First-principles data

[PBEsol + Kubo-Greenwood] Ir (iridium) (Fm-3m), randomly placed Br atoms on Ir sites, 5.8 per 100 lattice sites, atoms at rest, averaged over directions: residual (zero-temperature) resistivity = 28.3 uOhm cm, residual resistivity per unit defect concentration = 4.9 μΩ cm per % of sites
[r2SCAN meta-GGA] interstitial hydrogen in amorphous indium tin oxide (In:Sn = 9:1), charge +1, as a hydroxyl whose O is bonded to In at 2.13 Å, In at 2.18 Å, with the next O 1.83 Å from H (remark: a learned potential made the glass; this method's wavenumbers just missed their lab check): O-H stretching frequency in the harmonic approximation = 3312 cm^-1, O-H bond length = 0.986 angstrom, Q_B(H) = 0.60 e